Calculated properties

Q: What does DFT-HSE06 give for RuFrF6 (R-3, #148)?
A: The cell volume per atom is 20.4 Å^3/atom.

Q: What does DFT-PBEsol give for Fe5Ni (P2/m, #10) (remark: doubtful)?
A: The cell volume per atom is 10.3 Å^3/atom.

Task: estimate the r2SCAN+SOC result for VTaGe (Fmmm, #69).
Answer: cell volume per atom 15.6 Å^3/atom

Q: What does SG4 give for HfTiNbN3 (I4mm)?
A: The density of states N(E) averaged over approximately EF ± 0.2 eV is 0.389 states/eV per atom.

Q: What does BLYP give for AlGaPN (Pmm2, #25)?
A: The density of states N(E) averaged over approximately EF ± 0.2 eV is 0.044 states/eV per atom.

Q: What does DFT-r2SCAN give for AuAg3Ca4As4 (Imm2, #44)?
A: The minimum optical phonon frequency ω_min at the Γ point (imaginary modes negative) is -26.08 cm⁻¹.

Q: What does DFT-PBEsol give for Ca2SeTe (P4/mmm, #123)?
A: The cell volume per atom is 28.3 Å^3/atom.

Task: estimate the DFT-PBEsol result for Ga3InP2Sb2 (Pm, #6) (uniaxial strain ∥ [100]: -4.5%, transverse dimensions constant).
Answer: density of states N(E) averaged over approximately EF ± 0.2 eV 0.078 states/eV per atom, elastic strain energy 21.51 meV/atom and tension-positive uniaxial stress -6.190 GPa